Simulation summary

compound	system	functional	remark	result
a free-standing (111) film of 5 cation layers cut from cubic (Fm-3m) HfO2	at +3% biaxial strain, bare, held to its symmetry	r²SCAN+rVV10	not checked against measurements; keeps its phase only while its symmetry is held	avg. cation Bader charge, cation layer no. 1 from surface, avg. of both faces 2.68 e; avg. cation Bader charge, cation layer no. 2 from surface, avg. of both faces 2.70 e; avg. cation Bader charge, cation layer no. 3 from surface, avg. of both faces 2.71 e
gas-phase reaction Cd(NEtMe)2 → Cd(NEtMe) + NEtMe	-	a collision-limit estimate on ωB97M(2)//PBE0-D3(BJ)	not checked against measurements	log10 of the upper-bound first-order rate constant (s⁻¹) in the high-pressure limit at 200 °C -5.6; log10 of the upper-bound first-order rate constant (s⁻¹) in the high-pressure limit at 300 °C -1.1; log10 of the upper-bound first-order rate constant (s⁻¹) in the high-pressure limit at 400 °C 2.1